Simulation summary

IrAsTe in Pca2$_1$, no. 29, -1.5% uniaxial strain along [010]
functional: mBJ
electron band mass: 0.79 m_e

VMo2 in I4/mmm
functional: SevenNet-0 (machine-learned potential)
volume: 15 Å3/atom

CdLiRb$_2$F$_6$ in Fm$\bar{3}$m, no. 225, +0.5% biaxial strain in the (001) plane
functional: OFR2
DOS near E$_F$ (about ±0.2 eV): 0.743 states/eV per atom

In$_5$FeZr$_6$ in Immm, no. 71
functional: PET-OMat-S (machine-learned potential)
E$_f$: -0.2 eV atom⁻¹